## Pd3Bi (P4/mmm)
r²SCAN results
formation energy: -0.23 eV per atom